Simulation summary

compound  space group  system  method  result
NbTe4  C2/c  -  N12  calculated occupied-unoccupied gap 0.000 eV
SrCaMgAsSb  No. 36  (1 0 0) slab, 4.5 Å thick film  PET-MAD-S 1.6 (machine-learned potential)  surface energy σ 0.8 J/m²